Calculated properties

Within r²SCAN+SOC, NbYSi₂ (Pmc2₁, no. 26) (remark: doubtful: it includes the strain energy of another functional's geometry) is found to have a formation energy per atom of -0.65 eV atom⁻¹.

Within PBEsol, SnTiO₄ (P6₃mc, no. 186) is found to have a formation energy per atom of -2.18 eV atom⁻¹.

Within LDA, AlCu₆Ir (R3̄m, no. 166) is found to have a formation energy per atom of 0.01 eV atom⁻¹.

Hf₂NSe (Pmm2, no. 25) was studied in LDA, where its formation energy per atom equals -1.38 eV atom⁻¹.

WC-type MoN (P-6m2) was studied in PET-MAD-S 1.6 (machine-learned potential), where its formation energy per atom equals -0.44 eV atom⁻¹. Experiment gives MoN (phase not stated) a formation enthalpy of -70 kJ/mol.

Within PBE, InNaCl₄ (R3̄m, no. 166) is found to have a formation energy per atom of -1.19 eV atom⁻¹.

In5PAs3Sb (Cm) was studied in r2SCAN, where its formation energy per atom equals -0.34 eV atom⁻¹.

Hf3Al3C5 (P63/mmc) was studied in r2SCAN, where its formation energy per atom equals -0.77 eV atom⁻¹.

Bi₇AsSe₄ (P3m1, no. 156) was studied in SevenNet-0 (machine-learned potential) (remark: doubtful: it includes the strain energy of another functional's geometry), where its formation energy per atom equals -0.15 eV atom⁻¹.

Within MACE-MPA-0+D3(BJ) (machine-learned potential), BiCuAsCl (R3m, no. 160) is found to have a formation energy per atom of -0.19 eV atom⁻¹.

Ir₄GeSi₃ (Pm, no. 6) was studied in r2SCAN (remark: doubtful: it includes the strain energy of another functional's geometry), where its formation energy per atom equals -0.63 eV atom⁻¹.

Within LDA, TaFeO₄ (P2₁/c, no. 14) (remark: not the ground state; doubtful: it includes the strain energy of another functional's geometry) is found to have a formation energy per atom of -2.38 eV atom⁻¹.

Within PBE, LuYSi₂O₇ (C2/m, no. 12) is found to have a formation energy per atom of -3.27 eV atom⁻¹.

AlZr₂Ti (R3̄m, no. 166) was studied in SevenNet-l3i5 (machine-learned potential), where its formation energy per atom equals -0.18 eV atom⁻¹.

Within rSCAN, TiHfB₂ (Pmc2₁, no. 26) (remark: doubtful: it includes the strain energy of another functional's geometry) is found to have a formation energy per atom of -0.84 eV atom⁻¹.

LuGaAl2O6 (R3) was studied in MACE-MPA-0+D3(BJ) (machine-learned potential), where its formation energy per atom equals -3.08 eV atom⁻¹.

TiZrHfN₃ (P3̄m1, no. 164) (P3̄m1 ordering, 33% unlike pairs) was studied in LDA (remark: doubtful: it includes the strain energy of another functional's geometry), where its formation energy per atom equals -2.16 eV atom⁻¹.

Hf₅C₅O₂ (C2/m, no. 12) was studied in WC (remark: doubtful: it includes the strain energy of another functional's geometry), where its formation energy per atom equals -1.38 eV atom⁻¹.

Within BLYP, Ti₃WSi₄ (Pmm2, no. 25) (remark: doubtful: it includes the strain energy of another functional's geometry) is found to have a formation energy per atom of -0.14 eV atom⁻¹.

Within LDA, L12 Cu₃Pd (Pm3̄m, no. 221) is found to have a formation energy per atom of -0.09 eV atom⁻¹.

PdMgF₄ (Cmmm, no. 65) was studied in PBEsol, where its formation energy per atom equals -2.20 eV atom⁻¹.

Within WC, cubic perovskite PbKBr₃ (remark: doubtful: it includes the strain energy of another functional's geometry) is found to have a formation energy per atom of -1.28 eV atom⁻¹.

Within PBE+U, VLiP₂O₇ (P2₁, no. 4) is found to have a formation energy per atom of -2.75 eV atom⁻¹.

Within optB86b-vdW, SeS (C2) (C2 order with 100% unlike pairs) (remark: doubtful: it includes the strain energy of another functional's geometry) is found to have a formation energy per atom of -0.02 eV atom⁻¹.